Crystal, Case, Functional, Remark, Minimum pseudocubic lattice parameter [Å], Intermediate axis length of the pseudocubic unit cell [Å], Longest pseudocubic axis [Å]
t-phase Hf0.5Zr0.5O2 (P42/nmc) with 3.12% Ba (cation-site basis) and 1.56% compensating O vacancies (O-site basis), "epitaxially strained to the (001) plane of the polar phase at +3% biaxial strain, in its own lowest-energy orientation, single Zr16Hf15BaO63 SQS", r2SCAN+rVV10, "not checked against measurements; the tetragonal cell is distorted, and is tetragonal only on average", 5.062, 5.194, 5.430
t-phase HfO2 (P42/nmc) with 18.8% Cr (cation-site basis) and 4.69% compensating O vacancies (O-site basis), "relaxed lattice parameters and positions (zero stress), one Hf26Cr6O61 SQS, no configurational averaging", DFT (PBEsol), "not checked against measurements; the tetragonal cell is distorted, and is tetragonal only on average", 5.011, 5.023, 5.087
"Ca-doped t-ZrO2 (P42/nmc) with 3.12% cation substitution, 1.56% charge-compensating and 1.56% uncompensated O vacancies per O site", "relaxed lattice parameters and positions (zero stress), one Zr31CaO62 SQS, no configurational averaging", r2SCAN+rVV10, not checked against measurements, 5.087, 5.090, 5.184
tetragonal (P42/nmc) HfO2 with Ti on 12.5% of the cation sites, "clamped to the polar phase's (001) plane at -2% biaxial strain, in its own lowest orientation, one quasi-random Hf28Ti4O64 cell", r2SCAN+rVV10, "not checked against measurements; the tetragonal cell is distorted, and is tetragonal only on average", 4.878, 5.108, 5.263